α-cristobalite SiO2(101) with a single-silanol density of 4.9 nm⁻², band of the Mo-O stretch of O bonded to Mo and Si (mixed with the Si-O stretch of O bonded to Mo and Si; one mode per cell) at the reacting site after the step O-MoCl4* + NH3 → O-MoCl3(NH2)* + HCl (earlier: MoCl5 binds at O-H and loses Cl as HCl), computational cell 1.6 nm² in area; rev-vdW-DF2 (remark: not checked against measurements; the product may have lower forms); surface-normal component of the infrared intensity per cell: 340 km/mol
β-Si3N4(0001) with surface densities of 6.0 nm⁻² for NH2 and 6.0 nm⁻² for NH, band of the wag of CH2 bonded to two C (one mode per cell) at the reacting site after the step N-H* + Si(nPr)Cl3 → N-Si(nPr)Cl2* + HCl, computational cell 1.5 nm² in area; r2SCAN+rVV10 (remark: not checked against measurements; the product may have lower forms); surface-normal component of the infrared intensity per cell: 0.9 km/mol
bare Si(100), with buckled dimers (p(2×2)), band of the C-C stretch of CH3 bonded to C (one mode per cell) at the reacting site after the step Hf(NEtMe)4 → Hf(NEtMe)3* + NEtMe*, 1.2 nm² cell; PBEsol (remark: not checked against measurements; the product may have lower forms); surface-normal component of the infrared intensity per cell: 0.1 km/mol
hydroxylated α-Al2O3(0001), with 15.3 bridging OH per nm², band of the Al-O stretch of OH bonded to two Al (2 modes per cell) at the reacting site before the step O-H* + O-MoF5* → (O)2MoF4* + HF (earlier: MoF6 binds at O-H and loses F as HF), 1.4 nm² cell; r2SCAN+rVV10 (remark: not checked against measurements; less sure, as it couples to atoms that were held); surface-normal component of the infrared intensity per cell: 15 km/mol
otherwise H-covered Ge(001)-2×1, with its top layer of Si, band of the antisymmetric stretch of H bonded to two Si (one mode per cell) at the reacting site after the step Cl* + H* → HCl(g) (with both atoms from the first of two neighbouring top atoms that aren't dimerised (SiH-Cl and SiH-H); each site atom also has an outer H), computational cell 2.6 nm² in area; r2SCAN+rVV10 (remark: not checked against measurements; this method's intensities are noisy on Si and Ge, and weak ones by twofold or more; the product may have lower forms); surface-normal component of the infrared intensity per cell: 2.0 km/mol